Simulation summary

crystal, symmetry, theory, result
TiO2-II, -, r2SCAN, one-dimensional rms displacement of Ti atoms at 0 K 0.040 Å; one-dimensional rms displacement of O atoms at 0 K 0.053 Å
rhombohedral lanthanum magnesium palladium oxide (La2MgPdO6), R-3, r2SCAN, one-dimensional rms displacement of La atoms at 0 K 0.035 Å; one-dimensional rms displacement of Mg atoms at 0 K 0.047 Å; one-dimensional rms displacement of Pd atoms at 0 K 0.028 Å; one-dimensional rms displacement of O atoms at 0 K 0.060 Å
alpha-Mg3As2, -, r2SCAN, one-dimensional rms displacement of Mg atoms at 0 K 0.060 Å; one-dimensional rms displacement of As atoms at 0 K 0.043 Å
monoclinic barium calcium iron oxide (BaCaFe4O7), Cc, r2SCAN+U, one-dimensional rms displacement of Ba atoms at 0 K 0.044 Å; one-dimensional rms displacement of Ca atoms at 0 K 0.048 Å; one-dimensional rms displacement of Fe atoms at 0 K 0.045 Å; one-dimensional rms displacement of O atoms at 0 K 0.063 Å
YbCuBi, P63mc, r2SCAN, one-dimensional rms displacement of Yb atoms at 0 K 0.038 Å; one-dimensional rms displacement of Cu atoms at 0 K 0.055 Å; one-dimensional rms displacement of Bi atoms at 0 K 0.033 Å
monoclinic copper iron aluminum oxide (CuFeAlO4), P21, r2SCAN+U, one-dimensional rms displacement of Cu atoms at 0 K 0.039 Å; one-dimensional rms displacement of Fe atoms at 0 K 0.038 Å; one-dimensional rms displacement of Al atoms at 0 K 0.044 Å; one-dimensional rms displacement of O atoms at 0 K 0.054 Å
rhombohedral thallium thulium selenide (TlTmSe2), R-3m, r2SCAN+rVV10, one-dimensional rms displacement of Tl atoms at 0 K 0.045 Å; one-dimensional rms displacement of Tm atoms at 0 K 0.035 Å; one-dimensional rms displacement of Se atoms at 0 K 0.043 Å
tetragonal PrAsO4, I41/a, r2SCAN, one-dimensional rms displacement of Pr atoms at 0 K 0.032 Å; one-dimensional rms displacement of As atoms at 0 K 0.033 Å; one-dimensional rms displacement of O atoms at 0 K 0.057 Å
monoclinic BaSeF, C2/m, r2SCAN+rVV10, one-dimensional rms displacement of Ba atoms at 0 K 0.039 Å; one-dimensional rms displacement of Se atoms at 0 K 0.048 Å; one-dimensional rms displacement of F atoms at 0 K 0.067 Å
NiPdSi2, P21/m, r2SCAN, one-dimensional rms displacement of Ni atoms at 0 K 0.042 Å; one-dimensional rms displacement of Pd atoms at 0 K 0.035 Å; one-dimensional rms displacement of Si atoms at 0 K 0.048 Å
triclinic erbium cobalt bromide (Er6CoBr10), P-1, r2SCAN+rVV10, one-dimensional rms displacement of Er atoms at 0 K 0.036 Å; one-dimensional rms displacement of Co atoms at 0 K 0.038 Å; one-dimensional rms displacement of Br atoms at 0 K 0.050 Å
pure-silica chabazite (SiO2), R-3m, r2SCAN, one-dimensional rms displacement of Si atoms at 0 K 0.043 Å; one-dimensional rms displacement of O atoms at 0 K 0.066 Å